DFT results

compound; case; theory; remark; result
bare Ta(110); "surface Ta atom (bonded to 10 Ta, and to S of the adsorbate; level with the adsorbate-free surface's top heavy atom; one of 3 alike) beside reacted EtSH (split into C2H5S (on Ta) and H (on Ta)), coverage 0.81 per nm²"; PBEsol ΔSCF on r²SCAN+rVV10 geometries; "its lab check passed, but had no case like this; other products may be lower"; "core-level Ta 4f7/2 binding energy (from the Fermi level, calibrated to one measured line) 21.94 eV; core-level Ta 4f7/2 binding-energy shift (relative to the substrate's own line) 0.37 eV"
structurally distorted (100)-oriented cubic TaN with a bare surface; "surface Ta atom (bonded to 5 N, and to F of the adsorbate; 0.5 Å below the adsorbate-free surface's top heavy atom; one of 2 alike) beside reacted CF4 (split into CF2 (on Ta) and 2 × F (on Ta)), at a coverage of 0.65/nm²"; r²SCAN ΔSCF on r²SCAN+rVV10 geometries; "its lab check passed, but had no case like this; the thin slab distorts; the surface is metastable, as it has a lower form; the slab is probably too thin, so it may be 0.4 eV off; its calibration, in a metal, may not carry over; other products may be lower"; core-level Ta 4f7/2 binding energy (from the Fermi level, calibrated to one measured line) 24.37 eV
bare Si(100), with buckled dimers (p(2×2)); Ta atom (bonded to 5 F, and to Si of the surface) of intact adsorbed TaF5, coverage 0.85 per nm²; HSE06 ΔSCF on r²SCAN+rVV10 geometries; "its lab check passed, but had no case like this; partly dissociated, with a bond stretched by over 18%; its calibration, in a metal, may not carry over; less sure, as electrons probably drifted into a level that the hole pulls down; less sure for a transition metal in a compound"; core-level Ta 4f7/2 binding energy (from the vacuum level of the adsorbate-free surface, calibrated to one measured line) 32.18 eV
amorphous SiO2 with 4.1 OH per nm²; "Ta atom (in C10H31N5Ta; bonded to 5 N, and to O of the surface) of reacted Ta(NMe2)5 (turned into C10H31N5Ta (with H from the slab, on O)), coverage 0.69 per nm²"; r²SCAN ΔSCF on r²SCAN+rVV10 geometries; "its lab check passed, but had no case like this; one small patch, and a learned potential made the glass; the surface is metastable, as it has a lower form; its calibration, in a metal, may not carry over; other products may be lower; less sure for a transition metal in a compound"; core-level Ta 4f7/2 binding energy (from the vacuum level of the adsorbate-free surface, calibrated to one measured line) 29.98 eV
bare Mo(110); "Ta atom (in Cl3Ta; bonded to 3 Cl, and to 4 Mo of the surface) of reacted TaCl5 (split into Cl3Ta (on Mo) and 2 × Cl (on Mo)), coverage 0.89 per nm²"; RPBE ΔSCF on r²SCAN+rVV10 geometries; "its lab check passed, but had no case like this; its calibration, in a metal, may not carry over; other products may be lower; less sure for a transition metal in a compound"; core-level Ta 4f7/2 binding energy (from the Fermi level, calibrated to one measured line) 23.45 eV